First-principles data

When a P monovacancy (VP) in GaP (total spin moment of 0 μB in the +1 charge state and 1 μB in the 0 charge state) is calculated with DD-r2SCAN (remark: one charge is never the lowest (negative U)), the generalized coordinate change ΔQ, charge states +1/0 is 4.90 amu^½ Å and the maximum atomic displacement between charge states +1 and 0 is 0.34 Å. When an As vacancy close to the interface between Al2O3 and the As-terminated GaAs(001) surface (9.4 Å into the GaAs from interface 1, the upper As-terminated (001) face of GaAs against Al2O3, at a site bonded to 4 Ga) is calculated with HSE06 (remark: one site in one model; the defect moves or rebonds away from this site; not converged with the cell's size; this method missed its lab check; includes rebonding), the offset ΔQ of the potential energy minima in the configuration coordinate diagram, -1/-3 is 22.4 amu^½ Å. When interstitial H near the Al2O3/Si(001) interface (d = 0.8 Å into a-Al2O3 from the lower Si(001) interface (#2), bound to 1 O (q = +1) and to 1 Si (q = -1)) is calculated with HSE06 (remark: one site in one model; its depth differs with its charge; this method missed its lab check; includes rebonding), the offset ΔQ of the potential energy minima in the configuration coordinate diagram, +1/-1 is 11.5 amu^½ Å. We ran HISS on N substituting for O (NO) in cuprite (Cu2O) (total spin moment of 1 μB in the 0 charge state and 0 μB in the -1 charge state) and found that its generalized coordinate change ΔQ, charge states 0/-1 is 2.90 amu^½ Å and its maximum atomic displacement between charge states 0 and -1 is 0.17 Å. We ran HISS on a Ta interstitial defect (Ta_i) in GaN (net magnetization 1 μB (q = +2), 0 μB (q = +1), metastable geometry for q = +2) (remark: the same atoms are lower as another defect) and found that its generalized coordinate change ΔQ, charge states +2/+1 is 6.76 amu^½ Å and its maximum atomic displacement between charge states +2 and +1 is 0.43 Å. We ran HSE06 on the C-N pair (CGe–NGe) in Ge (total spin moment of 1 μB in the -2 charge state and 0 μB in the -3 charge state) (remark: it has rearranged away from the named sites; one charge is never the lowest (negative U); depends on the cell's size) and found that its generalized coordinate change ΔQ, charge states -2/-3 is 2.76 amu^½ Å and its maximum atomic displacement between charge states -2 and -3 is 0.13 Å. We ran HISS on Rh substituting for Hf (RhHf) in ordered Hf0.5Zr0.5O2 in Pc (total spin moment of 2 μB in the +1 charge state and 1 μB in the 0 charge state) and found that its generalized coordinate change ΔQ, charge states +1/0 is 3.06 amu^½ Å and its maximum atomic displacement between charge states +1 and 0 is 0.26 Å. We ran HSE06 on a Fe interstitial defect (Fe_i) in alpha-Al2O3 in R-3c (total spin moment of 3 μB in the +1 charge state and 2 μB in the 0 charge state) and found that its generalized coordinate change ΔQ, charge states +1/0 is 1.13 amu^½ Å and its maximum atomic displacement between charge states +1 and 0 is 0.08 Å. When the Ga-H pair (Ga_Si–H_i) in 4H-SiC (at the k site of Si, total magnetic moment 1 μ_B for q = -1 and 0 μ_B for q = -2) is calculated with HISS (remark: one charge is never the lowest (negative U); the pair isn't bound at some charges), the generalized coordinate change ΔQ, charge states -1/-2 is 1.17 amu^½ Å and the maximum atomic displacement between charge states -1 and -2 is 0.25 Å. We ran HSE06 on Au substituting for Mg (AuMg) in MgO (total spin moment of 0 μB in the +3 charge state and 1 μB in the +2 charge state) and found that its generalized coordinate change ΔQ, charge states +3/+2 is 1.54 amu^½ Å and its maximum atomic displacement between charge states +3 and +2 is 0.22 Å. We ran HSE06 on interstitial O near the HfO2/Si(001) interface (0.7 Å into the Si from interface 1, the upper (001) face of Si against HfO2, bonded to 2 Si at charge 0, bonded to 1 Hf + 2 Si at charge -2) (remark: one site in one model; one charge is only metastable; not converged with the cell's size; this method missed its lab check; includes rebonding) and found that its offset ΔQ of the potential energy minima in the configuration coordinate diagram, 0/-1 is 16.1 amu^½ Å. When the Al-F pair (Al_Si–F_i) in α-quartz SiO2 (total spin moment of 1 μB in the +1 charge state and 0 μB in the 0 charge state) is calculated with HSE06 (remark: the same atoms are lower as another defect), the generalized coordinate change ΔQ, charge states +1/0 is 2.44 amu^½ Å and the maximum atomic displacement between charge states +1 and 0 is 0.25 Å. We ran HSE06+D3(BJ) on the O interstitial near the amorphous HfO2/monolayer MoS2 interface (0.1 Å into the monolayer MoS2 from interface 2, bonded to 3 Hf at charge +2, bonded to 3 Hf at charge -2) (remark: one site in one model; includes a wider rearrangement of the stack; the defect moves or rebonds away from this site; its depth differs with its charge; this method missed its lab check; includes rebonding) and found that its offset ΔQ of the potential energy minima in the configuration coordinate diagram, 0/-2 is 25.4 amu^½ Å. We ran DD-r2SCAN on a Cl substitutional (ClC) in cubic diamond (C) (total spin moment of 3 μB in the 0 charge state and 2 μB in the -1 charge state) (remark: the spin is unsure) and found that its generalized coordinate change ΔQ, charge states 0/-1 is 1.07 amu^½ Å and its maximum atomic displacement between charge states 0 and -1 is 0.13 Å. We ran HSE06 on a Ti monovacancy (VTi) in anatase TiO2 in I4_1/amd (net magnetization 1 μB (q = -1), 0 μB (q = -2), metastable geometry for q = -1) (remark: one charge is never the lowest (negative U)) and found that its generalized coordinate change ΔQ, charge states -1/-2 is 4.18 amu^½ Å and its maximum atomic displacement between charge states -1 and -2 is 0.56 Å. When Hf on Si's site next to a vacancy of N in β-Si3N4 in P63/m (on the N site with 3 Si neighbours at a mean 1.73 Å, net spin 0 μB at charge +3 and 1 μB at charge +2, in a metastable form at charge +2) is calculated with r²SCAN (remark: one charge is never the lowest (negative U); one charge would lose its carrier to a band), the generalized coordinate change ΔQ, charge states +3/+2 is 4.27 amu^½ Å and the maximum atomic displacement between charge states +3 and +2 is 0.69 Å. We ran HSE06 on the Bi-Bi pair (BiSi–BiSi) in Si (total spin moment of 0 μB in the +2 charge state and 1 μB in the +1 charge state) (remark: one charge is never the lowest (negative U); the pair isn't bound at some charges; depends on the cell's size) and found that its generalized coordinate change ΔQ, charge states +2/+1 is 0.43 amu^½ Å and its maximum atomic displacement between charge states +2 and +1 is 0.02 Å. We ran DD-r2SCAN on the Sn-H pair (Sn_Hf–H_i) in baddeleyite-type HfO2 (net magnetization 0 μB (q = -1), 1 μB (q = -2), metastable geometry for q = -2) (remark: one charge is never the lowest (negative U); the pair isn't bound at some charges) and found that its generalized coordinate change ΔQ, charge states -1/-2 is 2.27 amu^½ Å and its maximum atomic displacement between charge states -1 and -2 is 0.24 Å. When P substituting for O (PO) in rutile SnO2 (net magnetization 0 μB (q = +7), 1 μB (q = +6), metastable geometry for q = +6) is calculated with HSE06 (remark: it has rearranged away from the named sites; one charge is never the lowest (negative U); an unsure charge correction), the generalized coordinate change ΔQ, charge states +7/+6 is 3.20 amu^½ Å and the maximum atomic displacement between charge states +7 and +6 is 0.17 Å. We ran HSE06 on the F-vacancy pair (FO–VIn) in bixbyite In2O3 (at the In site with 6 O neighbors (average distance 2.19 Å), spin moment 2 μB in the +2 charge state and 1 μB in the +1 charge state) (remark: the same atoms are lower as another defect) and found that its generalized coordinate change ΔQ, charge states +2/+1 is 2.93 amu^½ Å and its maximum atomic displacement between charge states +2 and +1 is 0.17 Å. When interstitial O near the interface of HfO2 on GaN(0001) (1.0 Å into the amorphous HfO2 from interface 1, the Ga face, (0001), of GaN against HfO2, bonded to 2 Ga + 1 N at charge +2, bonded to 1 Ga + 2 Hf at charge -2) is calculated with HSE06 (remark: one site in one model; includes a wider rearrangement of the stack; the defect moves or rebonds away from this site; not converged with the cell's size; this method missed its lab check; includes rebonding), the offset ΔQ of the potential energy minima in the configuration coordinate diagram, 0/-2 is 39.6 amu^½ Å. We ran HSE06 on an O vacancy near the interfaces of ZrO2 over SiO2 on Si(001) (0.8 Å deep in a-SiO2 beyond interface no. 3 (second interface of SiO2 with ZrO2), 1 Si and 2 Zr around the site) (remark: one site in one model; a metastable level; a nearby site is lower; a lower state of another sort isn't counted; this method missed its lab check; includes rebonding) and found that its offset ΔQ of the potential energy minima in the configuration coordinate diagram, +1/0 is 10.1 amu^½ Å. When a Ca monovacancy (VCa) in fluorite CaF2 (total spin moment of 1 μB in the -1 charge state and 0 μB in the -2 charge state) is calculated with HSE06, the generalized coordinate change ΔQ, charge states -1/-2 is 4.68 amu^½ Å and the maximum atomic displacement between charge states -1 and -2 is 0.65 Å. When Sb substituting for Si (SbSi) in sinoite (Si2N2O) (net magnetization 1 μB (q = -2), 0 μB (q = -3), metastable geometry for q = -2) is calculated with DD-r2SCAN (remark: one charge is never the lowest (negative U); the same atoms are lower as another defect), the generalized coordinate change ΔQ, charge states -2/-3 is 3.18 amu^½ Å and the maximum atomic displacement between charge states -2 and -3 is 0.49 Å. We ran DD-r2SCAN on an Y monovacancy (VY) in C-type Y2O3 (at the Y site with 6 O neighbors (average distance 2.28 Å), spin moment 2 μB in the +1 charge state and 1 μB in the 0 charge state) and found that its generalized coordinate change ΔQ, charge states +1/0 is 2.75 amu^½ Å and its maximum atomic displacement between charge states +1 and 0 is 0.18 Å. When As on N's site in wurtzite AlN in P63mc (net spin 1 μB at charge +3 and 2 μB at charge +2) is calculated with HSE06 (remark: the spin is unsure), the generalized coordinate change ΔQ, charge states +3/+2 is 6.14 amu^½ Å and the maximum atomic displacement between charge states +3 and +2 is 0.66 Å. When Ru substituting for In (RuIn) in InP (total spin moment of 0 μB in the +1 charge state and 1 μB in the 0 charge state) is calculated with HSE06, the generalized coordinate change ΔQ, charge states +1/0 is 2.51 amu^½ Å and the maximum atomic displacement between charge states +1 and 0 is 0.14 Å. When C substituting for O (CO) in A-La2O3 (net magnetization 1 μB (q = +1), 2 μB (q = 0), metastable geometry for q = +1) is calculated with DD-r2SCAN (remark: one charge is never the lowest (negative U); a lower electronic state was found), the generalized coordinate change ΔQ, charge states +1/0 is 2.50 amu^½ Å and the maximum atomic displacement between charge states +1 and 0 is 0.11 Å. When interstitial H near the interface of SiO2 on relaxed Si0.5Ge0.5(001) (depth 8.6 Å in Si0.5Ge0.5 (interface 1), 2-fold Si coordination for q = +1, 1-fold for q = -1) is calculated with HSE06 (remark: one site in one model; this method missed its lab check; includes rebonding), the offset ΔQ of the potential energy minima in the configuration coordinate diagram, +1/-1 is 6.2 amu^½ Å. We ran HSE06 on oxygen vacancy near the HfO2/Ge(001) interface (0.4 Å into the amorphous HfO2 from interface 1, the upper (001) face of Ge against HfO2, at a site bonded to 2 Ge + 1 Hf) (remark: one site in one model; one charge is only metastable; a nearby site is lower; a lower state of another sort isn't counted; includes a wider rearrangement of the stack; a lower structure may be missing; a broken-symmetry spin state; this method missed its lab check; includes rebonding) and found that its offset ΔQ of the potential energy minima in the configuration coordinate diagram, +2/0 is 36.8 amu^½ Å. When O_i point defect near the interface of a-HfO2 on a-SiO2 (within amorphous HfO2, 5.3 Å off interface 1, attached to 2 O in charge state q = +2, to 3 Hf in charge state q = -2) is calculated with HSE06 (remark: one site in one model; the defect moves or rebonds away from this site; not converged with the cell's size; this method missed its lab check; includes rebonding), the offset ΔQ of the potential energy minima in the configuration coordinate diagram, 0/-2 is 14.5 amu^½ Å. When the P-vacancy pair (PGe–VSi) in zinc-blende Si0.5Ge0.5 in F-43m (ordered alloy, total magnetic moment 1 μB for q = 0 and 2 μB for q = -1) is calculated with r²SCAN (remark: the spin is unsure), the generalized coordinate change ΔQ, charge states 0/-1 is 3.06 amu^½ Å and the maximum atomic displacement between charge states 0 and -1 is 0.19 Å.